CdIn$_2$GeN$_4$ (#121) | r2SCAN+rVV10 | lattice thermal conductivity in its best direction at 300 K by the Boltzmann equation in r2SCAN 37.99 W/(m K)
Mg$_3$SeS$_2$ (#164) | DD-r2SCANH with spin-orbit coupling | computed band gap 3.61 eV
Hf$_2$GeSb$_3$ (#115) | r2SCAN with spin-orbit coupling | mean spin splitting at the Fermi level in r2SCAN 35 meV
CdInPSe (R3m) | r2SCAN+rVV10 | shear modulus 24 GPa | Young's modulus 63 GPa
V10Ge3Si3 (Fmm2) | r²SCAN | volume 13.3 Å³ per atom
Ru$_3$Rh$_7$ (#187) | r²SCAN | shear modulus 165 GPa | Young's modulus 417 GPa
orthorhombic TaNbCu2Al2 (#38) | r²SCAN | volume 14.4 Å³ per atom
Cu$_6$MoO$_8$(111) surface (#200) | r²SCAN | surface energy 0.76 J/m²
spinel ZnGa2O4 (Fd-3m) | GLLB-SC | computed excess of the least direct gap over the band gap in GLLB-SC 0.11 eV
Th$_2$Pd (#140) | the Boltzmann equation for a metal (r2SCAN, scaled by Ziman's formula, with PBEsol's spin-orbit correction) | phonon-limited resistivity at 77 K by Ziman's formula in r2SCAN, with any correction for spin-orbit coupling 14.51 μΩ cm
monoclinic K3TbCl6(001) slab (P2_1/c) | r²SCAN (remark: perhaps lowered by a distortion) | surface energy 0.20 J/m²
NiMnSc$_2$O$_6$ (#14) | r2SCAN+U | volume 9.9 Å³ per atom
SrCu$_2$O$_2$ (#141), carriers: electrons, per-atom: 0.02 | r²SCAN | superconducting temperature with 0.02 electrons per atom in r2SCAN 0.0 K | superconducting temperature by anisotropic theory with 0.02 electrons per atom in r2SCAN 0.0 K | electron-phonon coupling λ with 0.02 electrons per atom in r2SCAN 0.26 | logarithmic mean energy of the phonons that couple with 0.02 electrons per atom in r2SCAN 17.0 meV
Ti$_2$NbSn (#63) | r²SCAN | volume 18.0 Å³ per atom
Cu$_2$InAlSe$_4$ (#82) | AMSET without the carriers' screening of phonons (r2SCAN's bands fitted to HSE06's, with spin-orbit coupling) | mobility of electrons at 600 K by AMSET 248 cm²/(V s) | peak power factor with electrons at 600 K by AMSET 7.0 μW/(cm K²) | Seebeck coefficient with 10¹⁹ electrons per cm³ at 600 K by AMSET -162 μV/K | peak figure of merit with electrons at 600 K for an assumed lattice 0.33 | mobility of electrons at 600 K by AMSET along the second-best axis 256 cm²/(V s) | rate at which polar phonons scatter electrons in the pure crystal at 600 K 41.2 per ps
Nb2O2(Se2O5)(SeO3)2 (P1) | r2SCAN+rVV10 | formation energy -1.57 eV per atom
Y2InSe (P63/mmc) | r²SCAN | density 5.74 g/cm³ | energy above competing phases 65 meV/atom | cohesive energy 4.56 eV/atom | states at Fermi level 0.60 per eV per atom
PtSnO$_4$ (#109) | Boltzmann equation in r2SCAN | share of the lattice thermal conductivity that is tunnelling between modes at 300 K by the Boltzmann equation in r2SCAN 2.39 % | ratio of the best direction's lattice thermal conductivity to the worst's at 300 K by the Boltzmann equation in r2SCAN 1.49 | lattice thermal conductivity in its worst direction at 300 K by the Boltzmann equation in r2SCAN 16.66 W/(m K) | mean width of the phonons, as a share of their frequency, at 300 K by the Boltzmann equation in r2SCAN 0.85 % | mean lattice thermal conductivity in r2SCAN at 300 K 19.38 W/(m K)
Cr$_2$Te$_3$ (dichromium tritelluride) (#163), (2$\bar{1}$$\bar{1}$2) facet | r²SCAN | surface energy 0.51 J/m²
Tl4PbSe3 (I4/mcm) | r2SCAN+rVV10 | formation energy -0.48 eV per atom
ilmenite-type magnesium metagermanate, temperature: 300 | HSE06 | lattice thermal conductivity in its best direction at 300 K by the Boltzmann equation in HSE06 17.52 W/(m K) | mean lattice thermal conductivity with one isotope of each element at 300 K by the Boltzmann equation in HSE06 16.77 W/(m K) | share of the heat-carrying phonons' scattering that is by four-phonon collisions at 300 K by the Boltzmann equation in HSE06 3.0 % | free path beyond which half of the heat is carried at 300 K by the Boltzmann equation in HSE06 62.6 nm | lattice thermal conductivity along a at 300 K by the Boltzmann equation in HSE06 17.52 W/(m K) | lattice thermal conductivity along b at 300 K by the Boltzmann equation in HSE06 17.52 W/(m K)
TiRuSi (Pnma) | r2SCAN+rVV10 | bulk modulus 206 GPa
Sc$_8$TiN$_6$ (#148) | r²SCAN | magnetic moment 0.00 μB per atom
Ta$_4$NbB$_6$(131) surface (#65) | r²SCAN | work function 4.36 eV